DFT results

| Formula | Symmetry | System | Method | Remark | Formation energy [eV] |
|---|---|---|---|---|---|
| Li2O | Fm-3m | neutral Li vacancy, 48-atom cell, Li-rich | MS2 | doubtful: it includes the strain energy of another functional's geometry | 3.71 |
| GeSi5N8 | Pm | neutral N vacancy (site 1 of 8), 28-atom cell, from the pure elements | DFT (PBE) | doubtful | 4.17 |
| Al5BN4P2 | P3m1, trigonal | neutral Al monovacancy (site 3 of 5), 36-site supercell, all Δμ = 0 relative to the elemental phases | DFT (LDA) | - | 1.82 |
| C2HfTa | R-3m, rhombohedral | neutral Ta monovacancy, 28-site supercell, all Δμ = 0 relative to the elemental phases | DFT (PBE) | - | 6.05 |
| Cl6KRbTi | F-43m, cubic | neutral K-on-Rb antisite defect, 36-site supercell, all Δμ = 0 relative to the elemental phases | DFT (PBE) | doubtful: it includes the strain energy of another functional's geometry | 0.04 |
| Mo3S6Se2W | Cm, monoclinic | neutral S monovacancy (site 3 of 6), 24-site supercell, all Δμ = 0 relative to the elemental phases | optB88-vdW | - | 3.34 |
| Cu4PtY | F-43m, cubic | neutral Pt monovacancy, 24-site supercell, all Δμ = 0 relative to the elemental phases | DFT (PBEsol) | doubtful: it includes the strain energy of another functional's geometry | 2.89 |
| Hg2Zn3S4Se | Cm | neutral Zn-on-Hg antisite (next to 4 S), 30-atom cell, from the pure elements | DFT (PBEsol) | - | -1.37 |
| rutile-type F2Mn | - | neutral Li interstitial defect, 24-atom supercell, Mn-rich conditions | DFT (PBE) | - | 0.31 |
| ordered InAs0.5P0.5 | P-4m2, tetragonal | neutral As monovacancy, 32-site supercell, all Δμ = 0 relative to the elemental phases | DFT (PBEsol) | - | 2.41 |
| In4AlAs5 | Cm | neutral As vacancy (site 3 of 5), 30-atom cell, from the pure elements | PBEsol+D3(BJ) | doubtful: it includes the strain energy of another functional's geometry | 2.46 |
| ordered Mg0.2Zn0.8O | I-4, tetragonal | neutral Zn monovacancy, 30-site supercell, all Δμ = 0 relative to the elemental phases | MACE-MPA-0 (machine-learned potential) | - | 4.49 |
| ordered Sn0.2Si0.8C | P3m1, trigonal | neutral C monovacancy (site 4 of 5), 30-site supercell, all Δμ = 0 relative to the elemental phases | PBE+D3 | doubtful: it includes the strain energy of another functional's geometry | 4.53 |
| wurtzite CSi | - | neutral Li interstitial defect, 36-atom supercell at +1.5% equibiaxial strain parallel to (0001), C-rich growth conditions | DFT (r2SCAN) | doubtful: it includes the strain energy of another functional's geometry | 3.19 |
| Cl4Hf | P-1, triclinic | neutral Hf monovacancy, 30-atom supercell, Cl-rich conditions | DFT (LDA) | doubtful: it includes the strain energy of another functional's geometry | 0.14 |
| TaMoSe4 | P-6m2 | neutral Se vacancy (next to 3 Ta), 24-atom cell, from the pure elements | PBE+D3(BJ) | - | 2.92 |